Calculated properties

A substitutional Cd dopant (Cd_{Ge}) in Ge (at the measured lattice, charge 0, spin 1, about C3v symmetry, nucleus: Ge with 3 Ge at 2.43 Å and 1 Cd at 2.51 Å, 4.17 Å from the atom with the most spin) was studied in PBEsol on HSE06 geometries (remark: probably depends on the cell's size; sensitive to the k-mesh; rough, as it's sensitive to the k-mesh; the isotropic part lacks core polarization), where its ⁷³Ge Fermi contact hyperfine interaction equals 1.92 MHz and its b(⁷³Ge) (hyperfine tensor with A∥ = a + 2b) equals 0.17 MHz. solid C15H30N3S6Sb (SMILES CCN(CC)C(=S)[S][Sb]([S]C(=S)N(CC)CC)[S]C(=S)N(CC)CC) (molecular crystal, P21/c, Z = 4 (primitive cell), ordered model of the disordered structure) was studied in PBE0-D4//rev-vdW-DF2 (remark: the same calculation in rev-vdW-DF2 missed its lab check on differences between like compounds), where its latent heat of sublimation at 298 K equals 178.0 kJ mol⁻¹.